First-principles data

[transition-state theory on r2SCAN+rVV10] amorphous Al2O3 with 7.2 OH/nm², reaction [C4H7O2]* + Mo(CO)6 → [C4H7O2]Mo(CO)5* + CO at a full inhibitor layer of butanoic acid (bound by nPrCOOH + OH* → C4H7O2* + H2O; 4.5 per nm²), less one molecule per cell,, surface cell area 1.11 nm², p = 10 Pa (remark: not checked against measurements; an unconfirmed saddle; one patch of a glass that a learned potential made; the reference layer relaxed to a lower form; the slab has a lower form; with estimated vibrations): activation energy of the reaction from the adsorbed state, from the local Arrhenius slope at 250 °C = 1.62 eV, log10(A / s⁻¹) for the reaction from the adsorbed state at 250 °C = 11.4, log10 of the rate constant from the adsorbed state in s⁻¹ at 250 °C = -4.2, log10 of the rate constant of the reverse reaction in s⁻¹ at 250 °C = 8.8, log10 of the reaction probability per impingement at T = 250 °C = -13.1
[transition-state theory on optB88-vdW//r2SCAN+rVV10] a-Si3N4 with 4.3 NH2/nm² and 4.3 NH/nm², reaction N-H* + Hf(OtBu)4 → N-Hf(OtBu)3* + tBuOH (Hf(OtBu)4 = tetrakis(tert-butoxo)hafnium), surface cell area 2.33 nm², p = 10 Pa (remark: r2SCAN+rVV10 missed its lab check on sticking probabilities; its edge-sharing tetrahedra may be unusually reactive; one patch of a glass that a learned potential made; the slab has a lower form): activation energy of the reaction from the adsorbed state, from the local Arrhenius slope at 250 °C = 0.42 eV, log10 of the rate constant from the adsorbed state in s⁻¹ at 250 °C = 9.2, log10 of the rate constant of the reverse reaction in s⁻¹ at 250 °C = 9.7, log10 of the reaction probability per impingement at T = 250 °C = -0.3
[transition-state theory on ωB97M-V//r2SCAN+rVV10] amorphous SiO2 with 4.1 OH/nm², reaction O-H* + HfCl4 → O-HfCl3* + HCl at a full inhibitor layer of methanesulfonic acid (bound by MeSO3H + OH* → CH3SO3* + H2O; 3.4 per nm²), less one molecule per cell,, surface cell area 1.45 nm², p = 10 Pa (remark: not checked against measurements; one patch of a glass that a learned potential made; the slab has a lower form; with estimated vibrations): activation energy of the reaction from the adsorbed state, from the local Arrhenius slope at 250 °C = 0.95 eV, log10 of the rate constant from the adsorbed state in s⁻¹ at 250 °C = 3.9, log10 of the rate constant of the reverse reaction in s⁻¹ at 250 °C = 11.0, log10 of the reaction probability per impingement at T = 250 °C = -0.6
[transition-state theory on r2SCAN+rVV10] amorphous TiO2 with 4.1 OH/nm², reaction O-H* + Ti(NMe2)4 → O-Ti(NMe2)3* + HNMe2 (Ti(NMe2)4 = tetrakis(dimethylamido)titanium) at a full inhibitor layer of aniline (bound by aniline + OH* → C6H6N* + H2O; 2.7 per nm²), less one molecule per cell,, surface cell area 1.46 nm², p = 10 Pa (remark: not checked against measurements; one patch of a glass that a learned potential made; with estimated vibrations): activation energy of the reaction from the adsorbed state, from the local Arrhenius slope at 250 °C = 0.75 eV, log10(A / s⁻¹) for the reaction from the adsorbed state at 250 °C = 13.1, log10 of the rate constant from the adsorbed state in s⁻¹ at 250 °C = 5.9, log10 of the rate constant of the reverse reaction in s⁻¹ at 250 °C = -0.9, log10 of the reaction probability per impingement at T = 250 °C = -0.9
[transition-state theory on rev-vdW-DF2//r2SCAN+rVV10] bare Ru(0001), reaction Ru(EtCp)2 → C14H17Ru* + H* (by C-H scission; Ru(EtCp)2 = bis(ethylcyclopentadienyl)ruthenium) at a full inhibitor layer of acetylacetone (enol) (bound by Hacac → C5H7O2* + ½ H2; 2.5 per nm²), less one molecule per cell,, 1.57 nm² cell, gas at 10 Pa (remark: not checked against measurements; with estimated vibrations): activation energy of the reaction from the adsorbed state, from the local Arrhenius slope at 250 °C = 0.47 eV, log10 of the rate constant from the adsorbed state in s⁻¹ at 250 °C = 8.3, log10 of the rate constant of the reverse reaction in s⁻¹ at 250 °C = 7.5, log10 of the reaction probability per impingement at T = 250 °C = -2.1
[transition-state theory on ωB97M-V//r2SCAN+rVV10] amorphous HfO2 with 6.7 OH per nm², reaction O-H* + HfCl4 → O-HfCl3* + HCl at a full inhibitor layer of bis(dimethylamino)dimethylsilane (bound by SiMe2(NMe2)2 + H* → SiC4H12N* + C2H7N; 1.7 per nm²), less one molecule per cell,, 1.19 nm² cell, gas at 10 Pa (remark: not checked against measurements; from a constrained structure, not a true saddle; one patch of a glass that a learned potential made; the true top may be higher; with estimated vibrations): activation energy of the reaction from the adsorbed state, from the local Arrhenius slope at 250 °C = 1.00 eV, log10 of the rate constant from the adsorbed state in s⁻¹ at 250 °C = 3.5, log10 of the reaction probability per impingement at T = 250 °C = 0.0
[transition-state theory on optB88-vdW//r2SCAN+rVV10] clean tungsten (110) surface, reaction Hf(NMe2)4 → C8H23HfN4* + H* (by C-H scission; Hf(NMe2)4 = tetrakis(dimethylamido)hafnium) at a full inhibitor layer of acetic acid (bound by AcOH → C2H3O2* + ½ H2; 7.4 per nm²), less one molecule per cell,, surface cell area 1.48 nm², p = 10 Pa (remark: not checked against measurements; with estimated vibrations): activation energy of the reaction from the adsorbed state, from the local Arrhenius slope at 250 °C = 2.06 eV, log10 of the rate constant from the adsorbed state in s⁻¹ at 250 °C = -11.4, log10 of the reaction probability per impingement at T = 250 °C = -24.8
[transition-state theory on r2SCAN+rVV10] bare Cu(111), reaction HfCl4 → HfCl3* + Cl* at a full inhibitor layer of (dimethylamino)dimethyl(octyl)silane (bound by SiMe2(nOct)(NMe2) → SiC12H28N* + ½ H2; 1.3 per nm²), 1.48 nm² cell, gas at 10 Pa (remark: not checked against measurements; from a constrained structure, not a true saddle; the inhibitors move aside, over an unknown barrier; the top may be a constrained point on the way into the layer; with estimated vibrations): activation energy of the reaction from the adsorbed state, from the local Arrhenius slope at 250 °C = 0.62 eV, log10(A / s⁻¹) for the reaction from the adsorbed state at 250 °C = 12.1, log10 of the rate constant from the adsorbed state in s⁻¹ at 250 °C = 6.1, log10 of the rate constant of the reverse reaction in s⁻¹ at 250 °C = 1.3, log10 of the one-way (forward) rate per site in s⁻¹ at 250 °C, with no reverse reaction = -3.2
[transition-state theory on r2SCAN+rVV10] bare TiN(100), reaction MoCl5 → MoCl4* + Cl* at a full inhibitor layer of thiophene (bound by thiophene → C4H3S* + ½ H2; 3.9 per nm²), less one molecule per cell,, 1.78 nm² cell, gas at 10 Pa (remark: not checked against measurements; with estimated vibrations): activation energy of the reaction from the adsorbed state, from the local Arrhenius slope at 400 °C = 0.32 eV, log10(A / s⁻¹) for the reaction from the adsorbed state at 400 °C = 13.2, log10 of the rate constant from the adsorbed state in s⁻¹ at 400 °C = 10.8, log10 of the rate constant of the reverse reaction in s⁻¹ at 400 °C = 7.5